Computed values

## ScNbS4 [C2/m]
HSE06 + spin-orbit coupling results
undoped electrical conductivity over relaxation time at room temperature: 0.0046 ×10¹⁸ per Ω m s
undoped electrical conductivity over relaxation time at 600 K: 0.32 ×10¹⁸ per Ω m s
undoped electrical conductivity over relaxation time at 900 K: 1.8 ×10¹⁸ per Ω m s

## 1T-PtS2, electrons in the conduction band
r2SCAN + spin-orbit coupling results
remark: The undoped crystal's own electrons and holes change the coefficient by 10 μV/K or more up to 10¹⁹ per cm³ at 900 K, and the second set's often at heavier doping and lower temperature too. Those values hang on the gap, and on giving electrons and holes the same relaxation time. r2SCAN usually makes a gap too narrow. HSE06 gives these bands a gap of 1.29 eV
Seebeck coefficient at 900 K and a carrier concentration of 1e+18 cm⁻³: -283 uV/K
Seebeck coefficient at 900 K and a carrier concentration of 1e+19 cm⁻³: -531 uV/K
Seebeck coefficient at 900 K and a carrier concentration of 1e+20 cm⁻³: -383 uV/K
Seebeck coefficient at 900 K and a carrier concentration of 1e+21 cm⁻³: -201 uV/K

## MgSnP2 [I-42d]
DFT-r2SCAN results
root-mean-square displacement of Mg along one axis at 0 K: 0.060 angstrom
root-mean-square displacement of Sn along one axis at 0 K: 0.039 angstrom
root-mean-square displacement of P along one axis at 0 K: 0.051 angstrom

## CaGa2S4 [Cccm]
DFT-r2SCAN results
enthalpy of formation: -1.30 eV per atom

## Rb5(HF2)F4·2H2O [Pccn]
DFT-r2SCAN results
phonon free energy Fph(50 K): 106 meV atom⁻¹
phonon free energy Fph(100 K): 102 meV atom⁻¹
phonon free energy Fph(200 K): 84 meV atom⁻¹
phonon free energy Fph(298 K): 58 meV atom⁻¹
phonon free energy Fph(600 K): -56 meV atom⁻¹
phonon free energy Fph(1000 K): -256 meV atom⁻¹

## GaSiAsS [P3m1]
r2SCAN+rVV10 and r2SCAN results
remark: signs depend on the cell's orientation
e15: 0.01 C m⁻²
e22: 0.09 C m⁻²
e31: 0.05 C m⁻²
e33: -0.05 C m⁻²

## MgIn2SnAs4 [I-42m], T/K = 300
r2SCAN+rVV10 results
heat-carrier mean free path (median): 260 nm
κ-weighted median phonon speed: 2.1 km/s
median τ of heat-carrying phonons: 110 ps

## Ag6(AsF6)F6 [R-3]
DFT-r2SCAN results
phonon free energy Fph(50 K): 38 meV atom⁻¹
phonon free energy Fph(100 K): 33 meV atom⁻¹
phonon free energy Fph(200 K): 10 meV atom⁻¹
phonon free energy Fph(298 K): -22 meV atom⁻¹
phonon free energy Fph(600 K): -160 meV atom⁻¹
phonon free energy Fph(1000 K): -402 meV atom⁻¹